Computed values

When trigonal Hf₂As₂Se (space group P3̄m1) is calculated with r²SCAN, the atomic volume is 22.8 Å³ per atom.